r²SCAN gives the F_O-N_i complex in monoclinic HfO2 (remark: F_O–N_i(-2) can rearrange into a lower defect; F_O–N_i can rearrange into a lower defect) a metastable (-/2-) thermodynamic transition level above the valence band edge of 1.95 eV.